When a free-standing 2D crystal of ordered MoS1.5Se0.5 is calculated with PBE, the heat of formation is -0.8 eV atom⁻¹.

We ran PBE on Ba2CaHf3O9 (Amm2) (+2.4% uniaxial strain along [100]) and found that its calculated minimum direct energy gap is 3.797 eV.

When In2CuSn (Pm) is calculated with PBEsol, the density of states within about 0.2 eV of the Fermi energy is 0.363 states/eV per atom and the average band velocity magnitude at EF is 8.915 10⁵ m/s.

We ran r²SCAN+D3(BJ) on ordered HgGaS0.25Se1.75 (P3m1) and found that its heat of formation is -0.2 eV atom⁻¹.